amorphous HfO2 with 6.7 OH/nm², reaction O-H* + ZnEt2 → O-ZnEt* + C2H6 (ZnEt2 = diethylzinc), 1.19 nm² cell, gas at 10 Pa / transition-state theory on ωB97M-V//r2SCAN+rVV10 (remark: r2SCAN+rVV10 missed its lab check on sticking probabilities; one patch of a glass that a learned potential made) / E_a(from adsorbed state, 250 °C) in the Arrhenius rate law 0.73 eV / log10 of the forward rate constant from the adsorbed state (s⁻¹) at 250 °C 5.0 / log10 of the rate constant of the reverse reaction in s⁻¹ at 250 °C -5.1 / base-10 logarithm of the reactive sticking coefficient, 250 °C -2.6